Within rev-vdW-DF2, the band of the antisymmetric deformation of SiH3 bonded to Si (mixed with the antisymmetric deformation of SiH3 bonded to Ge; 2 modes per cell) at the reacting site after the step Si2H6(g) → SiH3* + SiH3* (at the two atoms of one dimer (bare Si and bare Ge)) on Si(001)-(2×1) slab with the remaining surface sites passivated by hydrogen (2.4 nm² cell) (remark: not checked against measurements; the product may have lower forms) is found to have an infrared intensity (per cell, field normal to the surface) of 8.1 km/mol.
Within DFT (PBEsol), the band of the O-H stretch of hydrogen-bonded OH bonded to Si (one mode per cell) at the reacting site after the step O-HfCl3* + NH3 → O-HfCl2(NH2)* + HCl (earlier: HfCl4 binds at O-H and loses Cl as HCl) on (101) surface of α-cristobalite SiO2 with 4.9 Q³ silanols/nm² (1.6 nm² cell) (remark: not checked against measurements; the product may have lower forms; rough, from few k-points) is found to have an infrared intensity (per cell, summed over both in-plane directions) of 2400 km/mol.
Within DFT (PBEsol), the band of the skeletal bend at C bonded to three C and Hf (mixed with the skeletal bend at CH bonded to two C and Hf; the lower in wavenumber of 2 such; 4 modes per cell) at the reacting site after the step N-H* + Hf(MeCp)2Me(OMe) → N-Hf(MeCp)2(OMe)* + CH4 on β-Si3N4(0001) with 6.0 NH2 and 6.0 NH per nm² (1.5 nm² cell) (remark: not checked against measurements; the product may have lower forms; less sure, as it couples to atoms that were held; rough, from few k-points) is found to have an infrared intensity (per cell, summed over both in-plane directions) of 22 km/mol.